Q: What does LDA on r2SCAN+rVV10 geometries give for an isolated slab with 6 metal-atom layers built from bulk P21/c ZrO2 in the (100) orientation (substitutional NH on O sites, 2 per side per 28 Å² cell) (remark: not checked against measurements; sensitive to the arrangement of H)?
A: The magnitude of the vacuum-level offset between the two faces is 0.00 eV.

Q: What does PBEsol on r2SCAN+rVV10 geometries give for a freestanding HfO2 membrane with (101) faces and 5 cation layers, derived from the tetragonal P42/nmc polymorph (hkl in the 3.6 × 3.6 × 5.2 Å cell setting, 5 H2O/45 Å² adsorbed on each face) (remark: not checked against measurements; it may have no barrier to the lower form; some molecules are loosely bound and turn easily; sensitive to the arrangement of H; only metastable)?
A: The magnitude of the vacuum-level offset between the two faces is 0.00 eV.